We ran PBE0-D3(BJ)//ωB97X-D3(BJ) on the reactant-side complex (gas-phase insertion, SiCl(CH3)3 + GeH2 → CH3GeH2SiCl(CH3)CH3) (S = 0) (remark: not checked against measurements) and found that its enthalpy minus the summed enthalpies of the isolated reactants, all at 298 K is -48.6 kJ mol⁻¹.
We ran ωB97M-V//ωB97X-D3(BJ) on the reactant complex of the gas-phase ligand exchange Ti(N(CH3)2)4 + Al(CH3)2Cl → Ti(N(CH3)2)3Cl + Al(N(CH3)2)(CH3)2 (S = 0) (remark: not checked against measurements) and found that its enthalpy minus the summed enthalpies of the isolated reactants, all at 298 K is -130.9 kJ mol⁻¹.
We ran ωB97M-V//ωB97X-D3(BJ) on an intermediate species in the vapor-phase ligand exchange of MoHF5 with BH3 producing MoH2F4 and BH2F (on the singlet surface but off the reaction path, with the old bonds as well as the new) (remark: not checked against measurements) and found that its enthalpy minus the summed enthalpies of the isolated reactants, all at 298 K is -70.4 kJ mol⁻¹.
We ran PW6B95-D3(BJ)//ωB97X-D3(BJ) on the reactant complex of the gas-phase protolysis BBr3 + HN(CH3)2 → BBr2N(CH3)2 + HBr (singlet) (remark: not checked against measurements) and found that its enthalpy minus the summed enthalpies of the isolated reactants, all at 298 K is -135.1 kJ mol⁻¹.